First-principles data

We ran DFT (r2SCAN) on Sr₂RuAuN (P4/mmm) and found that its absorption of a small sphere in water (400 to 700 nm) is 32 μm²/μm³ and its absorption of a small sphere in water (700 to 1350 nm) is 6.7 μm²/μm³.
We ran DFT (r2SCAN) on Ba2Pt8As (Amm2) and found that its nearest neighbours (Pt–As) is 2.39 Å, its nearest neighbours (Pt–Pt) is 2.68 Å and its nearest neighbours (Ba–Pt) is 3.15 Å.